{"formula": "HfNiS2", "sg": "P63mc", "case": "temperature: 600, doping: 21", "xc": "r2SCAN's bands with HSE06's correction to the gap (without spin-orbit coupling)", "calculated signed gap of the bands employed (below zero for overlapping bands) [eV]": 0.73}
{"formula": "Tl2SiCl6", "sg": "Fm-3m", "case": "temperature: 600, doping: 21", "xc": "r2SCAN's bands with HSE06's correction to the gap (without spin-orbit coupling)", "calculated signed gap of the bands employed (below zero for overlapping bands) [eV]": 3.87}